Computed values

At the PBEsol level, S_O in AuOP₂Y₂ (space group #12) (1 in 6) shows a density of states within about 0.4 eV of the Fermi level of 0.115 states/eV per atom. At the r2SCAN level, Ga_Al (site 2 of 3) in Al₅TaTi₄ (space group #123) (1 in 20) shows a density of states within about 0.4 eV of the Fermi level of 0.727 states/eV per atom.